{"formula": "fluorite-type PbF₂", "case": "(111) face, slab thickness = 3.5 Å", "xc": "HSE06 hybrid DFT", "theoretical band gap [eV]": 4.90, "experimental value": "bulk PbF2 (CaF2 type, Fm-3m): band gap = 5.0 eV (approximate)"}